At the r2SCAN level, TiRuRhSn (space group F-43m) shows a permittivity at 633 nm (ε1) of 21 and a permittivity at 633 nm (ε2) of 20.
At the r2SCAN level, Rb2ThF6 (space group P-62m) shows a mean electron mass of 2.60 m_e.
At the HSE06 level, rhombohedral K3Sc3TcO8 (potassium scandium technetium oxide) (space group R-3m) shows a calculated least direct gap of 3.56 eV.
According to r2SCAN+U, tetragonal Sr2MnNbO6 (strontium manganese niobium oxide) (space group I4/m) has a quadrupole coupling size (Mn) of 52.5 MHz, a highest NQR line (Mn) of 15.7 MHz, a field gradient Vzz (Nb) of 6.35 ×10²¹ V/m², a field gradient's asymmetry (Nb) of 0.01, a quadrupole coupling size (Nb) of 49.1 MHz and a highest NQR line (Nb) of 8.19 MHz.
According to r2SCAN+rVV10, monoclinic Cs3KAg2As2 (cesium potassium silver arsenide) (space group Pm) has a mean electron mass of 0.45 m_e.
At the r2SCAN level, Pd2Pt8Ge (space group C2/m) shows a quadrupole coupling size (Ge) of 18.4 MHz and a highest NQR line (Ge) of 2.87 MHz.
According to r2SCAN+rVV10, triclinic C19H17N3 (space group P-1) has an energy above hull of 216 meV/atom, a cohesive energy of 5.11 eV/atom and a density of 1.34 g/cm³.
At the r2SCAN level, ZnGaAl3 (space group P21/m) shows a volume of 16.4 Å³/atom.